DFT results

Q: What does r2SCAN disordered spins give for VO₂ (space group P4₂nm, no. 102) (transition: Curie)?
A: The T_C^MFA (disordered spins) is 872 K.